First-principles data

According to PET-OMAD-S (machine-learned potential), MgYCuAs2 (P3m1) has a volume of 20.0 Å³/atom. At the rMS-RPBEl level, Mn₄Fe (I4/m) shows a net moment of 1.13 μB/atom. According to hybrid DFT (HSE06), MgGa2Se4 (P-42m) has an energy of formation of -0.91 eV/atom. According to optB88-vdW, PdCuTe4 (P2/m) has a calculated band gap of 0.00 eV.